DFT results

MgMnP2O7 in P2_1/c | r2SCAN+U | Mn 3d electron count per atom (filled states): 5.2 | VBM-referenced center of mass of the occupied Mn 3d partial DOS: -2.02 eV | P 3p electron count per atom (filled states): 1.1 | VBM-referenced center of mass of the occupied P 3p partial DOS: -6.56 eV | O 2p electron count per atom (filled states): 5.1 | VBM-referenced center of mass of the occupied O 2p partial DOS: -4.15 eV
CaCoSi4O10 in Ccce | r2SCAN+U | abs(C_Q) for Co: 43.4 MHz | highest NQR transition frequency for Co: 8.55 MHz
NiPd2Cu3 in P4/mmm | DFT-r2SCAN | shortest Ni–Cu bond length: 2.44 angstrom | shortest Pd–Cu bond length: 2.58 angstrom
Cu3P8S6Cl3 in Pnma | r2SCAN shifted to the HSE06 gap | photon energy hν at the 1 per micron onset of direct absorption: 3.07 eV | calculated offset of the absorption onset above the band gap: 0.13 eV | photon energy hν at the 10 per micron onset of direct absorption: 3.74 eV | optical absorption coefficient for vertical transitions at a wavelength of 589 nm: 0.00 per μm | ideal solar conversion efficiency of a 0.5 micron thick PV cell without phonon-assisted absorption: 3.6 %
NaMgIn(SO4)3 in R3c | DFT-r2SCAN | sulfur electric field gradient (V_zz): -1.86 ×10²¹ V/m² | EFG asymmetry parameter η at the S site: 0.47 | abs(C_Q) for S: 3.12 MHz | highest NQR transition frequency for S: 1.61 MHz
PaTiO4Cl in C2/m | DFT-HSE06 | calculated min. direct gap: 4.13 eV | calculated energy gap including spin-orbit interaction: 3.94 eV | calculated minimum direct band gap with spin-orbit coupling: 4.08 eV
Ba2SnBi2 in Immm | r2SCAN+rVV10 | Bi–Bi nearest-neighbor distance: 3.15 angstrom | shortest Sn–Bi bond length: 3.26 angstrom | shortest Ba–Bi bond length: 3.63 angstrom
Ti2In2C in R-3m | DFT-r2SCAN | C 2p electron count per atom (filled states): 3.4 | E_F-referenced center of mass of the occupied C 2p partial DOS: -3.50 eV
Mg6Ag5Ge in P2/m | DFT-r2SCAN | imaginary part of the interband dielectric function at 0.5 eV: 127 | imaginary part of the interband dielectric function at 0.75 eV: 67 | imaginary part of the interband dielectric function at 1 eV: 45 | imaginary part of the interband dielectric function at 1.25 eV: 35 | imaginary part of the interband dielectric function at 1.5 eV: 26 | imaginary part of the interband dielectric function at 2 eV: 20
BiMoF6 in R-3 | r2SCAN+U | calculated band gap: 3.59 eV
ZrTi2Pd4Sb4 in Pm | DFT-r2SCAN | Zr 4d partial density of states at the Fermi level per eV per Zr atom: 0.36 | Ti 3d partial density of states at the Fermi level per eV per Ti atom: 0.56 | Pd 4d partial density of states at the Fermi level per eV per Pd atom: 0.11 | Sb 5s partial density of states at the Fermi level per eV per Sb atom: 0.008 | Sb 5p partial density of states at the Fermi level per eV per Sb atom: 0.13
CaCoNi in Imma | DFT-r2SCAN | imaginary part of the interband dielectric function at 0.5 eV: 29 | imaginary part of the interband dielectric function at 0.75 eV: 39 | imaginary part of the interband dielectric function at 1 eV: 43 | imaginary part of the interband dielectric function at 1.25 eV: 33 | imaginary part of the interband dielectric function at 1.5 eV: 28 | imaginary part of the interband dielectric function at 2 eV: 19